VMoP2 in Pmc21, no. 26, 2/2 superlattice by r2SCAN → density 6.268 g/cm³, mean distance to the nearest neighbour 2.402 Å, lattice constant a 3.154 Å, lattice constant b 6.366 Å, lattice constant c 5.511 Å, mean distance from Mo to its 6 nearest neighbours 2.448 Å
CsAgI2 in P4/nmm by HSE06 → density 4.642 g/cm³, mean distance to the nearest neighbour 3.135 Å, lattice constant a 5.685 Å, lattice constant c 10.95 Å, mean distance from the Ag site to its 5 nearest neighbours 2.987 Å
TaNbN in P4/nmm, no. 129 by r2SCAN → density 12.17 g/cm³, mean distance to the nearest neighbour 2.235 Å, lattice constant a 3.134 Å, lattice constant c 7.998 Å, mean distance from the Nb site to its first shell of neighbours 2.246 Å
Be2Al2Si2P3N3 in P1, no. 1 by r2SCAN → density 2.874 g/cm³, mean distance to the nearest neighbour 1.892 Å, lattice constant a 5.672 Å, lattice constant b 5.787 Å, lattice constant c 6.197 Å, mean distance from N to its 4 nearest neighbours 1.879 Å